At the r2SCAN on PBEsol geometries level, random substitution of nickel by aluminum in cubic trinickel aluminide (Ni$_3$Al) (Pm$\bar{3}$m) (8% Ni-site defects, equivalent to 5.8 in every 100 lattice sites, spins initialized ferromagnetically) (remark: any ferromagnetism of this host is weak, and may not be real; this functional tends to overestimate metals' moments) shows a mean absolute value of the on-site magnetic moments m$_i$ of 0.08 μB and a maximum absolute atomic magnetic moment of 0.36 μB. According to r2SCAN on PBEsol geometries, a-Ni$_{72}$Al$_{18}$C$_{10}$ (melt-quenched, spin-polarised run started ferromagnetic) (remark: some light atoms bonded to each other; this functional tends to overestimate metals' moments; a learned potential made the glass) has a mean absolute magnetic moment per atom of 0.04 μB and a largest local magnetic moment magnitude of 0.41 μB. According to LDA on PBEsol geometries, a-Ni$_{36}$Al$_{24}$N$_{40}$ (melt-quenched, spin-polarised run started ferromagnetic) (remark: some light atoms bonded to each other; its elements have begun to separate, so it may depend on the cell's size; not fully relaxed; a learned potential made the glass) has a mean absolute magnetic moment per atom of 0.01 μB and a largest local magnetic moment magnitude of 0.30 μB.